{"formula": "amorphous InGaZnO_x (In/Ga/Zn molar ratio 3/1/2)", "case": "O atom (bonded to 2 In and 2 Zn; to 2 In and 1 Zn without the defect; 2.86 Å from the defect) at an O vacancy holding one H (charge -1; as H on metal; the missing O was bonded to 1 In, 1 Ga and 2 Zn; nearest metals Ga at 2.0 Å, Zn at 2.1 Å, Zn at 2.1 Å, In at 2.5 Å and Ga at 3.3 Å)", "xc": "DFT-r2SCAN", "remark": "such values missed their lab check; a learned potential made the glass; it may ionize in a larger cell; metals trap two of the electrons, and in HSE06 such forms are almost never as stable as charge +1", "¹⁷O C_Q [MHz]": 2.36, "EFG asymmetry parameter η": 0.44}
{"formula": "amorphous In-Ga oxide (In:Ga = 2:1)", "case": "O atom (bonded to 2 In and 2 Ga; 3.77 Å from the defect) at an O vacancy holding one H (charge +1; as H on metal; the missing O was bonded to 1 In and 2 Ga; nearest metals Ga at 1.8 Å, Ga at 2.0 Å, In at 2.6 Å, In at 3.3 Å and In at 3.3 Å)", "xc": "LAK on r²SCAN geometries", "remark": "such values missed their lab check; a learned potential made the glass", "¹⁷O C_Q [MHz]": -2.65}
{"formula": "amorphous InGaZnO_x (In/Ga/Zn molar ratio 1/1/4)", "case": "O atom (bonded to 1 Ga and 3 Zn; 2.83 Å from the defect) at an O vacancy holding one H (charge -1; as H on metal; the missing O was bonded to 1 Ga and 2 Zn; nearest metals Ga at 1.6 Å, Zn at 1.7 Å, Zn at 2.3 Å, Zn at 3.1 Å and Zn at 3.2 Å)", "xc": "LAK on r²SCAN geometries", "remark": "such values missed their lab check; a learned potential made the glass; metals trap two of the electrons, and in HSE06 such forms are almost never as stable as charge +1", "¹⁷O C_Q [MHz]": 2.47}
{"formula": "amorphous InGaZnO_x (In/Ga/Zn molar ratio 1/1/2)", "case": "O atom (bonded to 1 In and 2 Zn; 3.62 Å from the defect) at an O vacancy with one H 3.1 Å away (charge -1; as H on metal; the missing O was bonded to 1 In, 1 Ga and 2 Zn; the metals nearest to the vacant site are In at 1.7 Å, In at 2.1 Å, Zn at 2.2 Å, Ga at 2.7 Å and Zn at 3.2 Å)", "xc": "LAK on r²SCAN geometries", "remark": "such values missed their lab check; a learned potential made the glass; metals trap two of the electrons, and in HSE06 such forms are almost never as stable as charge +1; includes a lasting rearrangement of the glass", "¹⁷O C_Q [MHz]": 4.46}
{"formula": "amorphous gallium zinc oxide with an atomic Ga:Zn ratio of 1:5", "case": "O atom (bonded to 4 Zn; 2.59 Å from the defect) at an O vacancy (charge 0; the missing O was bonded to 4 Zn; nearest metals Zn at 1.3 Å, Zn at 1.7 Å, Zn at 1.8 Å, Zn at 2.9 Å and Zn at 3.5 Å)", "xc": "LAK on r²SCAN geometries", "remark": "such values missed their lab check; a learned potential made the glass", "¹⁷O C_Q [MHz]": -1.78}
{"formula": "amorphous indium gallium oxide with an atomic In:Ga ratio of 1:1", "case": "O atom (bonded to 1 In and 2 Ga at 1.86 to 2.20 Å), melt-quench model no. 8, without defects", "xc": "LAK on r²SCAN geometries", "remark": "such values missed their lab check; a learned potential made the glass", "¹⁷O C_Q [MHz]": 4.17}
{"formula": "amorphous In-Ga-Zn oxide (In:Ga:Zn = 5:1:3)", "case": "O atom (bonded to 2 In and 1 Zn at 1.95 to 2.12 Å), defect-free, quenched sample 6", "xc": "r²SCAN with semicore states", "remark": "such values missed their lab check; a learned potential made the glass", "¹⁷O C_Q [MHz]": 4.56}
{"formula": "amorphous indium zinc oxide with an atomic In:Zn ratio of 5:1", "case": "O atom (bonded to 3 In and 1 Zn; 2.88 Å from the defect) at interstitial H (charge -1; as H on metal; nearest metals Zn at 1.7 Å, In at 2.0 Å, Zn at 2.5 Å, Zn at 3.2 Å and In at 3.3 Å)", "xc": "DFT-r2SCAN", "remark": "such values missed their lab check; a learned potential made the glass; usually not the lowest form at this charge", "¹⁷O C_Q [MHz]": 2.20, "EFG asymmetry parameter η": 0.63}
{"formula": "amorphous gallium zinc oxide with an atomic Ga:Zn ratio of 5:1", "case": "O atom (bonded to 3 Ga; 1.65 Å from the defect) at interstitial H (charge -1; as a hydroxyl; nearest metals Ga at 2.3 Å, Ga at 2.5 Å, Ga at 2.6 Å, Zn at 2.7 Å and Ga at 2.9 Å)", "xc": "DFT-r2SCAN", "remark": "such values missed their lab check; a learned potential made the glass; metals trap two of the electrons", "¹⁷O C_Q [MHz]": 4.00, "EFG asymmetry parameter η": 0.56}
{"formula": "amorphous indium gallium oxide with an atomic In:Ga ratio of 3:1", "case": "O atom (bonded to 2 In and 1 Ga; 2.64 Å from the defect) at an O vacancy holding two H (charge +2; as one H on metal and a hydroxyl; the missing O was bonded to 3 In and 1 Ga; nearest metals Ga at 2.0 Å, In at 2.1 Å, In at 2.2 Å, In at 2.4 Å and In at 3.6 Å)", "xc": "HSE06 on r²SCAN geometries", "remark": "such values missed their lab check; a learned potential made the glass", "¹⁷O C_Q [MHz]": 5.49}
{"formula": "amorphous InGaZnO_x (In/Ga/Zn molar ratio 1/2/1)", "case": "O atom (bonded to 3 In and 1 Ga at 1.89 to 2.49 Å), melt-quench model no. 7, without defects", "xc": "r²SCAN with semicore states", "remark": "such values missed their lab check; a learned potential made the glass", "¹⁷O C_Q [MHz]": -1.59}
{"formula": "amorphous InGaZnO_x (In/Ga/Zn molar ratio 1/4/1)", "case": "O atom (bonded to 3 Ga; 3.00 Å from the defect) at an O vacancy (charge +2; the missing O was bonded to 2 In and 1 Ga; nearest metals In at 2.3 Å, Ga at 2.7 Å, In at 2.8 Å, Ga at 3.1 Å and Ga at 3.3 Å)", "xc": "DFT-r2SCAN", "remark": "such values missed their lab check; a learned potential made the glass", "¹⁷O C_Q [MHz]": 6.15, "EFG asymmetry parameter η": 0.37}
{"formula": "amorphous indium zinc oxide with an atomic In:Zn ratio of 1:2", "case": "O atom (bonded to 2 In and 2 Zn; 2.73 Å from the defect) at interstitial H (charge -1; as a hydroxyl; nearest metals Zn at 2.4 Å, Zn at 2.5 Å, Zn at 2.5 Å, Zn at 2.5 Å and In at 3.1 Å)", "xc": "LAK on r²SCAN geometries", "remark": "such values missed their lab check; a learned potential made the glass; it may ionize in a larger cell; metals trap two of the electrons, and in HSE06 such forms are almost never as stable as charge +1; includes a lasting rearrangement of the glass", "¹⁷O C_Q [MHz]": -1.82}
{"formula": "amorphous Ga2O3", "case": "O atom (bonded to 3 Ga; 2.73 Å from the defect) at interstitial H (charge +1; as a hydroxyl; nearest metals Ga at 2.4 Å, Ga at 2.5 Å, Ga at 2.5 Å, Ga at 2.6 Å and Ga at 3.0 Å)", "xc": "LAK on r²SCAN geometries", "remark": "such values missed their lab check; a learned potential made the glass", "¹⁷O C_Q [MHz]": 6.04}
{"formula": "amorphous indium gallium oxide with an atomic In:Ga ratio of 1:2", "case": "O atom (bonded to 1 In and 2 Ga; 2.68 Å from the defect) at interstitial H (charge -1; as H on metal; nearest metals Ga at 1.6 Å, Ga at 2.2 Å, Ga at 2.6 Å, In at 2.8 Å and Ga at 3.1 Å)", "xc": "HSE06 on r²SCAN geometries", "remark": "such values missed their lab check; a learned potential made the glass; usually not the lowest form at this charge", "¹⁷O C_Q [MHz]": 5.32}
{"formula": "amorphous InGaZnO_x (In/Ga/Zn molar ratio 2/1/1)", "case": "O atom (bonded to 1 In and 2 Ga at 1.81 to 2.20 Å), melt-quench model no. 8, without defects", "xc": "r²SCAN with semicore states", "remark": "such values missed their lab check; a learned potential made the glass", "¹⁷O C_Q [MHz]": -4.63}
{"formula": "amorphous gallium zinc oxide with an atomic Ga:Zn ratio of 1:1", "case": "O atom (bonded to 3 Ga; 3.03 Å from the defect) at an O vacancy (charge 0; the missing O was bonded to 2 Ga and 1 Zn; nearest metals Ga at 1.5 Å, Ga at 1.6 Å, Zn at 2.3 Å, Zn at 3.3 Å and Ga at 3.6 Å)", "xc": "HSE06 on r²SCAN geometries", "remark": "such values missed their lab check; a learned potential made the glass", "¹⁷O C_Q [MHz]": 5.17}
{"formula": "amorphous gallium zinc oxide with an atomic Ga:Zn ratio of 2:1", "case": "O atom (bonded to 3 Ga at 1.84 to 1.95 Å) (the lower in coupling of 2 such), melt-quench model no. 4, without defects", "xc": "r²SCAN with semicore states", "remark": "such values missed their lab check; a learned potential made the glass", "¹⁷O C_Q [MHz]": 5.60}
{"formula": "amorphous indium zinc oxide with an atomic In:Zn ratio of 1:1", "case": "O atom (bonded to 2 In and 1 Zn; to 2 In and 2 Zn without the defect; 3.47 Å from the defect) at an O vacancy with one H 2.0 Å away (charge -1; as H on metal; the missing O was bonded to 1 In and 3 Zn; the metals nearest to the vacant site are In at 1.6 Å, Zn at 1.9 Å, Zn at 2.1 Å, Zn at 2.6 Å and Zn at 3.3 Å)", "xc": "HSE06 on r²SCAN geometries", "remark": "such values missed their lab check; a learned potential made the glass; it may ionize in a larger cell; metals trap two of the electrons, and in HSE06 such forms are almost never as stable as charge +1", "¹⁷O C_Q [MHz]": 4.76}
{"formula": "amorphous indium zinc oxide with an atomic In:Zn ratio of 2:1", "case": "O atom (neighbours In at 2.10 Å (which has 5 O), In at 2.14 Å (5 O), In at 2.19 Å (5 O), In at 2.21 Å (6 O); 3.18 Å from the defect) at an O vacancy holding one H (charge +1; as H on metal; the missing O was bonded to 2 In and 2 Zn; nearest metals Zn at 1.8 Å, Zn at 2.0 Å, In at 2.1 Å, In at 3.0 Å and In at 3.7 Å)", "xc": "LAK on r²SCAN geometries", "remark": "such values missed their lab check; a learned potential made the glass; includes a lasting rearrangement of the glass", "¹⁷O C_Q [MHz]": 3.00, "EFG asymmetry parameter η": 0.54}
{"formula": "amorphous In-Ga-Zn oxide (In:Ga:Zn = 3:2:1)", "case": "O atom (bonded to 1 In and 2 Ga; 3.15 Å from the defect) at an O vacancy holding one H (charge -1; as H on metal; the missing O was bonded to 2 In, 1 Ga and 1 Zn; nearest metals Ga at 1.9 Å, Zn at 2.1 Å, In at 2.2 Å, In at 2.4 Å and In at 3.6 Å)", "xc": "HSE06 on r²SCAN geometries", "remark": "such values missed their lab check; a learned potential made the glass; it may ionize in a larger cell; metals trap two of the electrons, and in HSE06 such forms are almost never as stable as charge +1; the sign means little, as η is near 1", "¹⁷O C_Q [MHz]": 4.46}
{"formula": "amorphous gallium zinc oxide with an atomic Ga:Zn ratio of 1:2", "case": "O atom (bonded to 4 Zn; 3.89 Å from the defect) at interstitial H (charge -1; as H on metal; nearest metals Zn at 1.6 Å, Zn at 2.0 Å, Zn at 2.7 Å, Zn at 2.9 Å and Zn at 3.0 Å)", "xc": "DFT-r2SCAN", "remark": "such values missed their lab check; a learned potential made the glass; usually not the lowest form at this charge; includes a lasting rearrangement of the glass", "¹⁷O C_Q [MHz]": 1.16, "EFG asymmetry parameter η": 0.54}
{"formula": "amorphous InGaZnO_x (In/Ga/Zn molar ratio 2/3/1)", "case": "O atom (of a hydroxyl; neighbours In at 2.23 Å (which has 6 O), In at 2.26 Å (5 O), In at 2.40 Å (6 O); H at 0.984 Å; 0.98 Å from the defect) at interstitial H (charge +1; as a hydroxyl; nearest metals Ga at 2.5 Å, In at 2.6 Å, In at 2.6 Å, In at 2.8 Å and Zn at 3.2 Å)", "xc": "DFT-r2SCAN", "remark": "such values missed their lab check; a learned potential made the glass; includes a lasting rearrangement of the glass", "¹⁷O C_Q [MHz]": -4.98, "EFG asymmetry parameter η": 0.20}
{"formula": "amorphous InGaZnO_x (In/Ga/Zn molar ratio 2/1/2)", "case": "O atom (bonded to 1 In, 2 Ga and 1 Zn; 2.82 Å from the defect) at an O vacancy (charge +2; the missing O was bonded to 2 In and 1 Zn; nearest metals In at 2.3 Å, Zn at 2.6 Å, Zn at 2.8 Å, In at 2.9 Å and Zn at 3.2 Å)", "xc": "LAK on r²SCAN geometries", "remark": "such values missed their lab check; a learned potential made the glass", "¹⁷O C_Q [MHz]": 1.88}